HgCd2Te3 in Cc, neutral Cd vacancy | r2SCAN+rVV10 | net magnetic moment of the vacancy supercell relative to the pristine supercell 0.00 μB
gadolinium tungstate in Pbcn, #60, V_W⁰ | r2SCAN meta-GGA | net magnetic moment of the vacancy supercell relative to the pristine supercell 0.00 μB
AlSiCN in P3m1, #156, V_N⁰ | r2SCAN meta-GGA | net magnetic moment of the vacancy supercell relative to the pristine supercell 1 μB
thortveitite-type indium pyrosilicate, V_O⁰ | HSE06 hybrid DFT | net magnetic moment of the vacancy supercell relative to the pristine supercell 0.00 μB
wurtzite-stannite copper zinc silicon selenide, V_Cu⁰ | DFT (PBEsol) | net magnetic moment of the vacancy supercell relative to the pristine supercell 0.00 μB
2H-silver aluminium oxide, V_O⁰ | r2SCAN meta-GGA | net magnetic moment of the vacancy supercell relative to the pristine supercell 0.00 μB
silver hafnium telluride Ag₃HfTe₄ in P-43m, #215, V_Ag⁰ | r2SCAN meta-GGA | net magnetic moment of the vacancy supercell relative to the pristine supercell 0.00 μB
tantalum nitride Ta₅N₆ in P6₃/mcm, #193, V_N⁰ | r2SCAN meta-GGA | net magnetic moment of the vacancy supercell relative to the pristine supercell 0.00 μB
Hg₂GeTe₄ in I-4, #82, V_Te⁰ | r2SCAN meta-GGA | net magnetic moment of the vacancy supercell relative to the pristine supercell 0.00 μB
PtGeTe in P2₁3, #198, V_Te⁰ | r2SCAN+rVV10 | net magnetic moment of the vacancy supercell relative to the pristine supercell 0.00 μB
calcium metavanadate in C2/m, #12, v_O⁰ | r2SCAN meta-GGA | net magnetic moment of the vacancy supercell relative to the pristine supercell 2 μB
AlSiP₃ in Pnma, #62, V_Al⁰ | r2SCAN meta-GGA | net magnetic moment of the vacancy supercell relative to the pristine supercell 0.00 μB
triple perovskite NaBa₃Ir₂O₉ in P6₃/mmc, #194, V_O⁰ | r2SCAN meta-GGA | net magnetic moment of the vacancy supercell relative to the pristine supercell 0.00 μB
monoclinic sodium nickel dioxide, V_Ni⁰ | r2SCAN+U | net magnetic moment of the vacancy supercell relative to the pristine supercell 0.00 μB
Mg₂Ge₃O₈ in C2/m, #12, V_Ge⁰ | r2SCAN meta-GGA | net magnetic moment of the vacancy supercell relative to the pristine supercell 0.00 μB
beta-germanium(II) telluride, V_Te⁰ | r2SCAN+rVV10 | net magnetic moment of the vacancy supercell relative to the pristine supercell 0.00 μB